## InGaZnO4 (amorphous, low density, 5.24 g/cm³), O atom (bonded to 2 Ga and 1 Zn; 2.66 Å from the defect) at interstitial H (charge +1; as a hydroxyl; nearest metals Zn at 2.5 Å, Zn at 2.5 Å, In at 2.8 Å, In at 2.8 Å and Ga at 2.9 Å)
DFT (r2SCAN) results
remark: not checked against measurements; a learned potential made the glass; includes a lasting rearrangement of the glass; without the cell's charged background, about 0.2 eV higher per unit of positive charge; with the core hole its sign may differ
initial-state contribution to the O 1s binding energy shift from the average over O atoms in the defect-free film: 0.37 eV
initial-state O 1s core-level binding energy shift relative to the same atom in the defect-free structure: 0.13 eV